DFT results

r2SCAN run on Ca₄N₂ClI (P6̄m2) finished: E_f = -1.62 eV/atom
PBEsol run on Pb₃HgSnS₅ (R3m) finished: E_f = -0.44 eV/atom